{"formula": "MnBaP₂O₇ (010)", "sg": "P1̄", "case": "outermost layer 2 O, subsurface Mn, from the bulk band edges", "xc": "r2SCAN+U", "VBM depth below vacuum [eV]": 6.11}
{"formula": "C₁₋ₓSnₓ (x = 0.067)", "sg": "Fd3̄m", "case": "random solid solution", "xc": "HSE06 hybrid DFT", "remark": "Its mixing energy is beyond any such alloy's, so the calculation probably failed", "computed band gap E_g [eV]": 3.23}
{"formula": "HoTaO4", "sg": "C2/c", "case": "Ta vacancy", "xc": "r2SCAN with HSE06 band edges", "remark": "4f levels left out", "E(0/-1) - E_VBM [eV]": 2.04, "E_CBM - E(0/-1) [eV]": 3.68, "E(-1/-2) - E_VBM [eV]": 2.54, "E_CBM - E(-1/-2) [eV]": 3.17}
{"formula": "Fe2VSe4", "sg": "Cm", "xc": "r2SCAN+rVV10", "volume [Å3/atom]": 21.1}